[r2SCAN ΔSCF] α-Al2O3 [R-3c], pair made of an yttrium atom occupying an aluminum lattice site and an yttrium atom occupying an aluminum lattice site, charge 0, atom: O with 2 Al at 1.81 to 1.94 Å and 2 Y at 2.06 to 2.22 Å, 2.1 Å from the defect (remark: such values missed their lab check): O 1s BE shift vs. pristine crystal = -0.76 eV, initial-state component of the oxygen 1s XPS chemical shift, referenced to the defect-free host = -0.53 eV, screening contribution to the O 1s binding-energy shift with respect to the pristine crystal = -0.23 eV